Calculated properties

Crystal & System & Functional & Remark & Pt 4f7/2 core-level binding energy (CLBE, Fermi-level reference, aligned to one measured peak) [eV] & Pt 4f7/2 CLS relative to the substrate component [eV] \\
\hline
bare Pt(111) slab & surface Pt atom (bonded to 9 Pt, and to Cl and Mo of the adsorbate; 0.1 Å above the adsorbate-free surface's top heavy atom) beside intact adsorbed MoO2Cl2, coverage 0.94 per nm² & RPBE ΔSCF on r2SCAN+rVV10 geometries & its lab check passed, but had no case like this; partly dissociated, with a bond stretched by over 18% & 70.92 & -0.14 \\